First-principles data

Q: What does PBEsol ΔSCF on r2SCAN+rVV10 geometries give for a C atom (in C14H17Ru; bonded to H and C, and to 2 Ir of the surface) of reacted Ru(EtCp)2 (split into C14H17Ru (on Ir) and H (on Ir)) on bare Ir(111) surface (coverage 0.98 per nm²) (remark: its lab check passed, but had no case like this; other products may be lower)?
A: The BE(C 1s) relative to the Fermi edge with single-line experimental calibration is 283.86 eV.

Q: What does PBEsol ΔSCF on r2SCAN+rVV10 geometries give for a C atom (in C4H12NOSi; bonded to 3 H and Si) of the adsorbed product of the step O-SiMe2(NMe2)* + N2O → O-SiMe(NMe2)(OMe)* + N2 (earlier: SiMe2(NMe2)2 binds at O-H and loses NMe2 as HNMe2) on α-cristobalite SiO2(101) with 4.9 single silanols per nm² (coverage 0.61 per nm²) (remark: its lab check passed, but had no case like this; the product may have lower forms)?
A: The carbon 1s ionisation energy referred to the adsorbate-free surface's vacuum level after calibration against a single measured line is 290.42 eV.

Q: What does r2SCAN ΔSCF on r2SCAN+rVV10 geometries give for a C atom (bonded to H, 2 C and Ru; one of 9 alike) of intact adsorbed RuCp2 on Ru(0001) with a quarter monolayer of atomic oxygen adsorbed at hcp hollows in a (2×2) arrangement (coverage 0.99 per nm²) (remark: its lab check passed, but had no case like this; the hole is probably overscreened in this small cell; a charge-transfer final state, so the main line may lie higher)?
A: The BE(C 1s) relative to the Fermi edge with single-line experimental calibration is 284.85 eV.

Task: estimate the r2SCAN ΔSCF on r2SCAN+rVV10 geometries result for a surface C atom (bonded to 4 Si; 2.3 Å below the surface's top heavy atom; one of 12 alike) of (0001) surface of 4H-SiC with every top-layer Si atom terminated by a single OH (remark: an idealized termination).
Answer: C 1s core ionization energy (vacuum-level reference, calibrated using one measured peak) 287.61 eV, ΔBE(C 1s) vs. the substrate peak -0.05 eV, C 1s core-level shift excluding final-state screening, relative to the same line of the substrate -0.25 eV and ΔBE_final(C 1s) vs. substrate peak 0.20 eV

Q: What does PBEsol ΔSCF on r2SCAN+rVV10 geometries give for a C atom (bonded to H and 2 C; one of 3 alike) of intact adsorbed pyridine on hydroxylated (-111) surface of monoclinic ZrO2 with 4.5 bridging OH groups per nm² (coverage 0.75 per nm²) (remark: its lab check passed, but had no case like this)?
A: The carbon 1s ionisation energy referred to the adsorbate-free surface's vacuum level after calibration against a single measured line is 290.40 eV.

Q: What does PBEsol ΔSCF on r2SCAN+rVV10 geometries give for a C atom (in CH3; bonded to 3 H, and to 3 Mo of the surface; one of 2 alike) of the adsorbed product of the step AlMe2* → AlMe* + Me* (earlier: AlMe3 monomer dissociates at its bond to Me) on bare Mo(110) surface (coverage 0.89 per nm²) (remark: its lab check passed, but had no case like this; the product may have lower forms)?
A: The BE(C 1s) relative to the Fermi edge with single-line experimental calibration is 284.30 eV.

Task: estimate the RPBE ΔSCF on r2SCAN+rVV10 geometries result for a C atom (bonded to H and 2 C, and to Co of the surface; one of 2 alike) of intact adsorbed pyrrole on bare Co(0001) surface (coverage 1.19 per nm²) (remark: its lab check passed, but had no case like this).
Answer: BE(C 1s) relative to the Fermi edge with single-line experimental calibration 284.44 eV

Q: What does HSE06 ΔSCF on r2SCAN+rVV10 geometries give for a C atom (bonded to 2 H, C and Al; C-C 1.54 Å, C-Al 1.99 Å) of intact adsorbed AlEt3 on pristine α-Al2O3(0001) (coverage 0.73 per nm²) (remark: its lab check passed, but had no case like this; at best metastable, as a reacted form is lower)?
A: The carbon 1s ionisation energy referred to the adsorbate-free surface's vacuum level after calibration against a single measured line is 288.67 eV.

Task: estimate the PBEsol ΔSCF on r2SCAN+rVV10 geometries result for a C atom (bonded to 2 H, C and S) of intact adsorbed EtSH on bare TiN(100) (coverage 0.86 per nm²) (remark: its lab check passed, but had no case like this; the hole is probably overscreened in this small cell).
Answer: BE(C 1s) relative to the Fermi edge with single-line experimental calibration 286.44 eV

Q: What does HSE06 ΔSCF on r2SCAN+rVV10 geometries give for a C atom (bonded to 3 H and C; 0.7 Å above the adsorbate-free surface's top heavy atom) of intact adsorbed AlEt3 on bare amorphous InGaZnO4 (coverage 0.86 per nm²) (remark: its lab check passed, but had no case like this; one small patch, and a learned potential made the glass; at best metastable, as a reacted form is lower)?
A: The carbon 1s ionisation energy referred to the adsorbate-free surface's vacuum level after calibration against a single measured line is 291.08 eV.

Task: estimate the PBEsol ΔSCF on r2SCAN+rVV10 geometries result for a C atom (in C2H4O; bonded to 3 H and C) of reacted MeCHO (inserted into a surface Si-Si bond) on silicon (100) surface (2×1) whose dimers each carry one hydrogen atom and one OH group, with all the groups on the same side of the row (coverage 0.85 per nm²) (remark: other products may be lower).
Answer: carbon 1s ionisation energy referred to the adsorbate-free surface's vacuum level after calibration against a single measured line 289.34 eV

Task: estimate the r2SCAN ΔSCF on r2SCAN+rVV10 geometries result for a C atom (bonded to H and 2 N; C-N 1.32 to 1.34 Å) of gaseous 1,2,4-triazole (isolated molecule).
Answer: C 1s core ionization energy (vacuum-level reference, calibrated using one measured peak) 292.76 eV, C 1s BE shift from C with 4 bonded H neighbors in CH4 vapor 1.92 eV, C 1s CLS in the initial-state approximation, relative to C bonded to 4 H in an isolated CH4 molecule 2.71 eV and C 1s final-state shift (screening part only) vs. C bonded to 4 H in CH4(g) -0.79 eV